[LDA] alpha-AgGaO2 [R-3m], +1.6% uniaxial strain along [0001]: energy relative to the unstrained cell = 3.789 meV/atom, uniaxial stress, positive in tension = 6.748 GPa
[rev-vdW-DF2] HfTiS3Se [Pm], +1.5% (100) biaxial strain: energy relative to the unstrained cell = 4.132 meV/atom, mean in-plane stress, positive in tension = 2.227 GPa
[PET-OMat-S (machine-learned potential)] Ni2Ge [P-62m], -1% (0001) biaxial strain: energy relative to the unstrained cell = 1.011 meV/atom, mean in-plane stress, positive in tension = -1.297 GPa
[rev-vdW-DF2] Ga4Te2SeS [Pm], uniaxial ε_[010] = +2%, ε_⊥ = 0: energy relative to the unstrained cell = 2.374 meV/atom, uniaxial stress, positive in tension = 1.437 GPa
[LDA] InSb [Cmcm], +2% biaxial strain in the (100) plane (remark: doubtful): energy relative to the unstrained cell = 7.324 meV/atom
[PET-OMat-S (machine-learned potential)] SnTe2 [Pa-3], +1.5% (111) biaxial strain: energy relative to the unstrained cell = 1.515 meV/atom, mean in-plane stress, positive in tension = 0.422 GPa
[MACE-MPA-0 (machine-learned potential)] Ba3SrTaNbO9 [P3m1], +3% equibiaxial strain in (0001), other strain components zero: energy relative to the unstrained cell = 20.49 meV/atom, mean in-plane stress, positive in tension = 6.240 GPa
[PBEsol] HgZn3STe3 [R3m], +1.5% (0001) biaxial strain: energy relative to the unstrained cell = 3.185 meV/atom, mean in-plane stress, positive in tension = 1.302 GPa